With DD-PBE0 on HSE06 geometries, we obtain for a scandium–hafnium defect pair (Sc(Al)–Hf(Al)) in 2H-aluminum nitride (charge -1, spin 1, about Cs symmetry, nucleus: Sc with 4 N at 2.09 to 2.15 Å, part of the defect, 2.79 Å from the atom with the most spin) (remark: not checked against measurements) a C_Q(⁴⁵Sc) of -17.4 MHz.
Calculations on Sc on Hf's site next to Ti on Hf's site in HfO2 (Pca21) (charge 0, spin 1/2, about C1 symmetry, nucleus: Sc with 7 O at 2.05 to 2.38 Å, part of the defect, 2.38 Å from the atom with the most spin) with DD-PBE0 on HSE06 geometries (remark: not checked against measurements; a lower, rearranged state exists; the electron may be partly the host's own) yield a C_Q(⁴⁵Sc) of -25.1 MHz.
Calculations on an yttrium–scandium defect pair (Y(Zr)–Sc(Hf)) in HfZrO₄ (HZO) (Pc) (polar orthorhombic phase, Hf and Zr in alternate (001) planes, charge -1, spin 1/2, about C1 symmetry, nucleus: Sc with 7 O at 2.11 to 2.33 Å, part of the defect, 2.12 Å from the atom with the most spin) with DD-PBE0 on HSE06 geometries (remark: not checked against measurements; this charge is never the stable one) yield a C_Q(⁴⁵Sc) of -12.8 MHz.
With DD-PBE0 on HSE06 geometries, we obtain for a scandium-for-silicon substitution (Sc(Si)) in beta-silicon nitride (charge 0, spin 1/2, about Cs symmetry, nucleus: Sc with 4 N at 1.97 to 2.06 Å, part of the defect, 2.06 Å from the atom with the most spin) (remark: not checked against measurements) a C_Q(⁴⁵Sc) of 16.1 MHz.